Task: estimate the PET-OMat-S (machine-learned potential) result for ScRuP [P-62m].
Answer: formation energy from the elements -1.2 eV atom⁻¹